{"formula": "PtPd9Au2", "sg": "P4/mmm", "case": "neutral Au vacancy, 24-atom cell", "xc": "HSE06 hybrid DFT", "density of states within about 0.4 eV of the Fermi energy [states/eV per atom]": 1.048}
{"formula": "(100)-oriented GaCoMo surface", "sg": "I4mm", "case": "thickness t = 11.0 Å", "xc": "r2SCAN meta-GGA", "density of states within about 0.2 eV of the Fermi energy [states/eV per atom]": 0.573, "spin polarization near the Fermi level [%]": -2.12, "max. atomic spin moment m_s [Bohr magnetons]": 1.668}